K2HfF4BrCl (space group Cm, no. 8)
functional: PBEsol
remark: doubtful: two programs disagree under PBEsol
electron effective mass: 2.32 electron masses

BaSrZnMoO6 (space group F-43m)
functional: PBEsol
electron effective mass: 1.47 electron masses